Simulation summary

| Compound | Symmetry | Case | Theory | Remark | Result |
|---|---|---|---|---|---|
| wurtzite BP | P63mc | Ge substituting for P, 1 in 18 | SCAN | doubtful: it includes the strain energy of another functional's geometry | substitution energy 2.3 eV |
| MoWTe2Se2 | P3m1 | As substituting for Se (next to 3 W), 12.5% As | rev-vdW-DF2 | - | computed widest gap near the Fermi level 0.313 eV; computed gap between filled and empty levels 0.000 eV |